Simulation summary

With PBEsol, we obtain for a bismuth-for-selenium substitution (Bi_Se) (next to 3 Ge) in a sheet of GeSb₂Se₄ (1 of 16 replaced) (remark: doubtful: the moment doesn't fit the electron count, so bands are partly filled on this k-mesh) a cell spin magnetic moment of 0.554 μ_B and a highest spin magnetic moment among all atomic sites of 0.036 μ_B.

Calculations on a fluorine-for-oxygen substitution (F_O) (site 1 of 2) in O₄SiSn [C222₁, #20] (1 of 16 replaced) with PBEsol yield a cell spin magnetic moment of 1 μ_B and a highest spin magnetic moment among all atomic sites of 0.406 μ_B.

With LDA, we obtain for a neutral scandium vacancy defect (Vac_Sc) (next to 3 Se and 3 Te) in a sheet of BiSSc₃Se₂Te₃ (periodic cell with 20 atoms) (remark: doubtful: the cell, or its vacuum, may be too small for this result) a cell spin magnetic moment of 0.000 μ_B and a highest spin magnetic moment among all atomic sites of 0.000 μ_B.

Calculations on a carbon-for-nitrogen substitution (C_N) (next to 4 Si) in GeN₈Si₅ [R-3m, #166] (dopant: C, 12.5%) with rSCAN yield a cell spin magnetic moment of 0.994 μ_B and a highest spin magnetic moment among all atomic sites of 0.342 μ_B.

With PBE, we obtain for a magnesium-for-indium substitution (Mg_In) in Al₃InO₆ [R3, #146] (1 of 4 replaced) (remark: doubtful: the moment doesn't fit the electron count, so bands are partly filled on this k-mesh) a cell spin magnetic moment of 0.897 μ_B and a highest spin magnetic moment among all atomic sites of 0.041 μ_B.

Calculations on P substituting for O in KSrCO3F [P-6m2] (1 in 18) with PBEsol yield a cell spin magnetic moment of 1 μ_B and a highest spin magnetic moment among all atomic sites of 0.170 μ_B.

With WC, we obtain for a neutral Ge vacancy (site 1 of 2) in Ge5SiN8 [I-4] (28-atom cell) a cell spin magnetic moment of 4 μ_B and a highest spin magnetic moment among all atomic sites of 0.470 μ_B.

With vdW-DF-C09, we obtain for a niobium-for-zirconium substitution (Nb_Zr) (4-fold site) in O₈TiZr₃ [I-42m, #121] (1 of 12 replaced) a cell spin magnetic moment of 1 μ_B and a highest spin magnetic moment among all atomic sites of 0.600 μ_B.

With PBEsol, we obtain for a carbon-for-nitrogen substitution (C_N) (next to 1 In and 5 Sc) in InN₄Sc₃ [Cmmm, #65] (dopant: C, 6.25%) (remark: doubtful) a cell spin magnetic moment of 0.457 μ_B and a highest spin magnetic moment among all atomic sites of 0.077 μ_B.

With PBE, we obtain for a neutral gallium vacancy defect (Vac_Ga) in AgCuGa₂O₄ [P-6m2, #187] (periodic cell with 32 atoms) (remark: doubtful) a cell spin magnetic moment of 0.000 μ_B and a highest spin magnetic moment among all atomic sites of 0.000 μ_B.

Calculations on a neutral cadmium vacancy defect (Vac_Cd) in wurtzite CdS [P6₃mc, #186] (periodic cell with 36 atoms) with PBE (remark: doubtful: the moment doesn't fit the electron count, so bands are partly filled on this k-mesh) yield a cell spin magnetic moment of 0.696 μ_B and a highest spin magnetic moment among all atomic sites of 0.084 μ_B.

Calculations on a neutral thallium vacancy defect (Va_Tl) in C₂TlV [R3m, #160] (periodic cell with 28 atoms) with BLYP (remark: doubtful: the moment doesn't fit the electron count, so bands are partly filled on this k-mesh) yield a cell spin magnetic moment of 0.791 μ_B and a highest spin magnetic moment among all atomic sites of 0.151 μ_B.

With r²SCAN, we obtain for a tantalum-for-titanium substitution (Ta_Ti) (site 2 of 2) in CuFeO₆Ti₂ [R3, #146] (1 of 8 replaced) a cell spin magnetic moment of 19 μ_B and a highest spin magnetic moment among all atomic sites of 3.805 μ_B.

Calculations on Co substituting for Cr in CrF3 [R-3c] (1 in 8) with PW91 (remark: doubtful: the moment doesn't fit the electron count, so bands are partly filled on this k-mesh) yield a cell spin magnetic moment of 23.79 μ_B and a highest spin magnetic moment among all atomic sites of 2.804 μ_B.

Calculations on a neutral bismuth-on-tellurium antisite (Bi_Te) (site 3 of 4) in kochkarite (Bi₄PbTe₇) (periodic cell with 36 atoms) with LDA (remark: doubtful) yield a cell spin magnetic moment of 0.000 μ_B and a highest spin magnetic moment among all atomic sites of 0.000 μ_B.

Calculations on a silicon-for-aluminum substitution (Si_Al) (site 3 of 3) in Al₇As₈Ga [P-4m2, #115] (1 of 14 replaced) with r2SCAN+rVV10 (remark: doubtful) yield a cell spin magnetic moment of 0.250 μ_B and a highest spin magnetic moment among all atomic sites of 0.022 μ_B.